At the DFT-PBE level, Ba2 O6 Sn1 Zr1 (Fm-3m) shows a static k value of 28.0.
According to DFT-PBE, Sr2GaTaO6 (I4/m) (-0.5% biaxial strain in the (001) plane) has a static k value of 29.5. When unstrained Sr(Ga0.5Ta0.5)O3 (alloy, cubic) is measured, the static permittivity is 26.9.
At the DFT-PBE level, Br1 Cu1 I1 Li1 (R3m) (remark: doubtful) shows a static k value of 7.5.
At the DFT (LDA) level, K1 Mg1 Sb1 (P4/nmm) (-1.5% biaxial strain in the (110) plane) (remark: doubtful) shows a static k value of 11.9.